Calculated properties

PET-OMat-S (machine-learned potential) gives CoCN2 (space group R-3m) a bulk modulus of 154 GPa.
r2SCAN meta-GGA predicts that SrGeP2O8 (space group C2/m) (+1% uniaxial strain along [010], other dimensions held) has a total energy per atom referenced to zero strain of 1.070 meV/atom and a uniaxial stress (tension positive) of 2.782 GPa.